{"formula": "CaTi3O7", "sg": "Pnma", "case": "elements: metals", "xc": "r2SCAN meta-GGA", "energy cost of the most favourable interchange of two atoms of different species [eV]": 0.66}
{"formula": "TmZn2", "sg": "No. 74", "xc": "r2SCAN meta-GGA", "remark": "another defect is cheaper", "energy cost of the most favourable interchange of two atoms of different species [eV]": 3.00}
{"formula": "antiperovskite Ca3AuN", "xc": "r2SCAN meta-GGA", "energy cost of the most favourable interchange of two atoms of different species [eV]": 3.87}
{"formula": "Cu2MgIn2S5", "sg": "No. 20", "case": "elements: metals", "xc": "r2SCAN meta-GGA", "energy cost of the most favourable interchange of two atoms of different species [eV]": 0.28}